the Bethe-Salpeter equation (on r²SCAN's bands) run on rock-salt SrSe (Fm-3m) finished: binding energy of the lowest singlet exciton by the Bethe-Salpeter equation = 0.287 eV, height of the first bright exciton above the lowest singlet = 20 meV, separation of the lowest singlet from the first that isn't dark = 20 meV, total oscillator strength of the first bright exciton = 4.15 per nm³, best-polarised oscillator strength of the first bright exciton = 4.2 per nm³, height of the lowest singlet exciton above the lowest triplet = 64.5 meV
the Bethe-Salpeter equation (on r²SCAN's bands) run on Mg32 Nb15 O72 V1 (P3, trigonal), gap: HSE06 finished: binding energy of the lowest singlet exciton by the Bethe-Salpeter equation = 1.747 eV, height of the lowest singlet exciton above the lowest triplet = 342.4 meV
the Bethe-Salpeter equation (on r²SCAN's bands) run on Ba15 O48 Sn1 Ti4 Zr12 (R3m, rhombohedral) finished: binding energy of the lowest singlet exciton by the Bethe-Salpeter equation = 0.463 eV, height of the lowest singlet exciton above the lowest triplet = 64.1 meV